[r2SCAN+D3(BJ)] In2SeS (#6): volume = 28 Å³ per atom
[r2SCAN+rVV10] AlBN2 (Amm2): volume = 11 Å³ per atom
[PET-MAD-S 1.6 (machine-learned potential)] YScN2 (#123): volume = 13 Å³ per atom
[PBEsol] ZnCdF4 (#65): volume = 13 Å³ per atom